[DFT (r2SCAN)] Hf3Zr6N (Cmc21), (332) surface: surface energy γ = 2.03 J/m2
[DFT (r2SCAN)] ordoñezite (ZnSb2O6), (1 0 1)-oriented surface: surface energy γ = 1.43 J/m2
[r2SCAN+rVV10] Ag4Hg3Sn2Se9 (P1), (1-10) surface: surface energy γ = 0.33 J/m2
[r2SCAN+rVV10] monoclinic K3S2H(1 3 0) slab (No. 14): surface energy γ = 0.30 J/m2
[DFT (r2SCAN)] monoclinic CdCu2GeTeS3(0 1 0) slab (No. 8): surface energy γ = 0.47 J/m2
[r2SCAN+rVV10] monoclinic SnCu2Se2S(0 0 1) slab (No. 9): surface energy γ = 0.44 J/m2
[DFT (r2SCAN)] NaAu2Si (Pnma), (301) surface: surface energy γ = 0.62 J/m2
[r2SCAN+rVV10] Sc2RhGa (Fm-3m), (311) surface: surface energy γ = 1.72 J/m2
[DFT (r2SCAN)] monoclinic Al2Cu2TeSe3(1 0 1) slab (No. 5): surface energy γ = 0.47 J/m2
[r2SCAN+rVV10] rhombohedral SnCu4P10(11-20) slab (No. 160): surface energy γ = 1.05 J/m2
[DFT-PBEsol] tetragonal TlTh2(1 1 2) slab (No. 140): surface energy γ = 1.14 J/m2
[r2SCAN+D4] rhombohedral LiSb2Te4(0001) slab (No. 166): surface energy γ = 0.14 J/m2
[RPBE] monoclinic Au5Pd5Er2(0 0 1) slab (No. 12): surface energy γ = 0.95 J/m2
[DFT (r2SCAN)] Sr3CaO4 (Pm-3m), (210) surface: surface energy γ = 0.98 J/m2
[DFT (r2SCAN)] monoclinic MgPb2Sr3O8(0 0 1) slab (No. 6) (remark: may be polar): surface energy γ = 0.90 J/m2
[r2SCAN+rVV10] orthorhombic Hg3K2Ge2Se8(3 2 0) slab (No. 41) (remark: perhaps lowered by a distortion): surface energy γ = 0.38 J/m2
[DFT (r2SCAN)] tetragonal Ga2Cr(1 0 0) slab (No. 123): surface energy γ = 0.97 J/m2
[DFT (r2SCAN)] tetragonal ZnRu4Nb3(1 1 3) slab (No. 123): surface energy γ = 2.46 J/m2
[DFT (r2SCAN)] orthorhombic Hf4YN6(1 3 0) slab (No. 63): surface energy γ = 1.68 J/m2
[DFT (r2SCAN)] ScCu4Al (Cmmm), (041) surface: surface energy γ = 1.72 J/m2
[DFT (r2SCAN)] trigonal Ga3Fe2Mn4(0001) slab (No. 164): surface energy γ = 1.44 J/m2
[DFT (r2SCAN)] hexagonal In3Rh2Y3(21-31) slab (No. 189): surface energy γ = 1.18 J/m2
[DFT (r2SCAN)] Ti3Pt7 (C2/m), (11-2) surface: surface energy γ = 1.89 J/m2
[DFT (r2SCAN)] hexagonal Hg3Ho(10-10) slab (No. 194): surface energy γ = 0.63 J/m2